DFT results

ScZr2Mg [I-4m2]
functional: DFT-HSE06
mean atomic volume: 23 Å³ per atom